GGA-PBE gives TiNbO4(001) (space group P21/c, No. 14) (thickness t = 10.2 Å) a work function of 3.99 eV.
GGA-PBE predicts that ScHf3(0001) (space group P63/mmc, No. 194) (thickness t = 5.0 Å) has a work function of 4.00 eV.
LDA gives As substituting for S in a sheet of WS2 (1 in 24) (remark: doubtful) a work function of 6.09 eV.
LDA gives the (100) surface of TiIrO4 (space group Cmmm) (9.5 Å film) a work function of 6.16 eV.